Simulation summary

- GaIn7Se8 (R3m): r²SCAN average volume per atom 30 Å3/atom
- NbTaTi2O8 (P1): r²SCAN+U bulk elastic modulus 199 GPa
- YSiS3 (R-3): r²SCAN with independent particles and HSE06's gap, at 589 nm refractive-index anisotropy Δn at 589 nm (when below the direct energy gap) 0.323, refractive index n at 589 nm (below the direct band gap) 2.48
- SrTh4V6O24 (C2), temperature: 300: HSE06 HSE06 lattice thermal conductivity κ_lat in the c direction at 300 K from the phonon Boltzmann equation 2.06 W/m·K
- LiInSi2N4 (I-4), temperature: 300: Boltzmann equation in the hybrid HSE06 average lattice thermal conductivity at 300 K (HSE06) 33.0 W/m·K, smallest eigenvalue of κ_lat (HSE06, phonon BTE, T = 300 K) 32.46 W/m·K, ratio of largest to smallest principal lattice thermal conductivity at 300 K from the phonon Boltzmann equation at the HSE06 level 1.02, average phonon linewidth as a percentage of frequency at 300 K from a BTE calculation at the HSE06 level 0.50 %, off-diagonal fraction κOD/κL at 300 K from phonon Boltzmann transport at the HSE06 level 0.00 %
- LuCsO2 (P21/c), temperature: 300: Boltzmann equation in PET-MAD, on a structure that the potential relaxed and DFT didn't isotropic average of the lattice thermal conductivity κl at 300 K from MLP-based BTE calculations 2.04 W/m·K, largest eigenvalue of the κl tensor at 300 K (MLIP + BTE) 3.23 W/m·K, lattice thermal conductivity along the least conductive direction at 300 K (BTE, machine-learned potential) 1.30 W/m·K, κL anisotropy (max/min) at 300 K from the phonon BTE with an ML potential 2.48, Tr(κL)/3 of the isotope-pure crystal at 300 K from the phonon Boltzmann equation with an ML interatomic potential 2.04 W/m·K, MLIP-predicted mean relative line width of the phonon modes at 300 K from the Peierls-Boltzmann equation 3.10 %
- PtBa8Te5 (R-3m): r²SCAN+rVV10 average volume per atom 46 Å3/atom
- Sb2Te2I (I4/mmm): optB86b-vdW net spin moment 0.0 μB per atom